First-principles data

Ca2Mg3Zn (R-3m), neutral O interstitial, 24-atom cell, from the pure elements / SevenNet-0 (machine-learned potential) / formation energy E_f -4.72 eV
orthorhombic Fe3PtPd2 (Pmmm), neutral missing palladium atom, 36 atoms per supercell, pure elements as reference / SOGGA (remark: doubtful: it includes the strain energy of another functional's geometry) / formation energy E_f 2.74 eV
orthorhombic AgNi2GaF8 (Cmmm), neutral gallium antisite on the nickel site, 24 atoms per supercell, pure elements as reference / DFT (r2SCAN) / formation energy E_f -0.08 eV
tetragonal Pt2Pd9Ag (P4/mmm), neutral oxygen interstitial, 24 atoms per supercell, pure elements as reference / r2SCAN+rVV10 / formation energy E_f 1.04 eV